| Compound | Case | Theory | Remark | Result |
|---|---|---|---|---|
| Zr-O bond breaking by HF$_2$⁻(aq) in ZrO$_2$ modeled as a Zr(OH)$_3$-OZr(OH)$_3$ cluster | 1 further explicit water, etchant at 1 mol/L, a path on which the metal first binds the new group | LC-ωPBE-D3(BJ)/SMD//B3LYP-D4 | this method missed its lab check; includes the metal's uptake of water; the metal may hold too few waters; with so few waters the separated reactants lie too high, so the etchant seems too reactive; forms with a further bridge, which can be much lower, were left out | ΔG of the reactant complex vs. separated reactants (25 °C) 0.1 kJ mol⁻¹; ΔG‡(TS1) vs. separated reactants (Zr–F formation, 25 °C) 13.2 kJ mol⁻¹; free energy of intermediate 1 (bond not yet cleaved, new ligand other than water bound to the metal) at 25 °C with respect to the separated reactants -58.5 kJ mol⁻¹; ΔG(separated reactants → transition state 2) for forming the Zr–F bond at 25 °C -35.7 kJ mol⁻¹; relative Gibbs energy ΔG of INT2 (bond uncleaved, incoming non-water group bound to the metal, 25 °C, separated reactants as zero) -113.4 kJ mol⁻¹; ΔG(separated reactants → H-transfer TS3) at 25 °C -57.3 kJ mol⁻¹ |
| the aqueous oxidation of the Si-Si bond of SiH(OH)-SiH2 in the ring SiH(OH)(SiH2)5 (a cluster model of amorphous silicon) by peracetic acid | 3 further explicit waters, etchant at 1 mol/L, multistep oxidation | ωB97M-V/SMD//B3LYP-D4 | this method missed its lab check | ΔG of the reactant complex vs. separated reactants (25 °C) 17.9 kJ mol⁻¹; free energy ΔG of the reaction intermediate referenced to infinitely separated reactants (adduct, 25 °C) 64.9 kJ mol⁻¹; ΔG(isolated reactants → TS2) at 25 °C (Si-O forms while Si-Si and O-O break in TS2) 77.4 kJ mol⁻¹; free energy of the product complex with respect to the isolated reactants at 25 °C -503.0 kJ mol⁻¹ |
| Si–C bond cleavage by aqueous F⁻ in the low-k organosilicate cluster model Si(OH)$_3$-CH$_3$ | 1 further explicit water, etchant at 1 mol/L, associative path | PBE0-D3(BJ)/SMD//B3LYP-D4 | this method missed its lab check; with so few waters the separated reactants lie too high, so the etchant seems too reactive | ΔG of the reactant complex vs. separated reactants (25 °C) -13.8 kJ mol⁻¹; ΔG‡(TS1) vs. separated reactants (Si–F formation, 25 °C) 21.3 kJ mol⁻¹; free energy ΔG of the reaction intermediate referenced to infinitely separated reactants (adduct, 25 °C) 15.5 kJ mol⁻¹; ΔG‡ of TS2 for Si–C cleavage with 2 H transfers at 25 °C, measured from the separated reactants 125.5 kJ mol⁻¹; free energy of the product complex with respect to the isolated reactants at 25 °C -82.0 kJ mol⁻¹ |
| breaking of the Ge-Si bond in a cluster model of SiGe, GeH$_2$(SiH$_3$)-SiH$_3$, on reaction with F⁻ in the aqueous phase | 6 further explicit waters, etchant at 1 mol/L, direct path with no adduct | ωB97M-V/C-PCM//B3LYP-D4 | this method missed its lab check | ΔG of the reactant complex vs. separated reactants (25 °C) 37.7 kJ mol⁻¹; Gibbs energy of the first intermediate relative to the separated reactants, with the bond broken and a new group on the center, 25 °C 165.3 kJ mol⁻¹; Gibbs free energy of the second intermediate (bond cleaved, new group on the central atom) relative to the separated reactants at 25 °C 155.4 kJ mol⁻¹; ΔG(separated reactants → H-transfer TS3) at 25 °C 161.2 kJ mol⁻¹; free energy of the product complex with respect to the isolated reactants at 25 °C 47.1 kJ mol⁻¹ |
| the aqueous cleavage of the Si-O bond of Si(C2H5)(CH3)2-OSiH3 (a cluster model of a silylated oxide or low-k film) by OH⁻ | 3 further explicit waters, etchant at 1 mol/L, associative path | ωB97M-V/SMD//B3LYP-D4 | this method missed its lab check | ΔG of the reactant complex vs. separated reactants (25 °C) 30.5 kJ mol⁻¹; ΔG‡(TS1) vs. separated reactants (Si–O formation, 25 °C) 70.1 kJ mol⁻¹; free energy ΔG of the reaction intermediate referenced to infinitely separated reactants (adduct, 25 °C) 65.4 kJ mol⁻¹; G(TS2) − G(separated reactants) for the Si–O bond-breaking step at 25 °C 67.4 kJ mol⁻¹; free energy of the product complex with respect to the isolated reactants at 25 °C 2.2 kJ mol⁻¹ |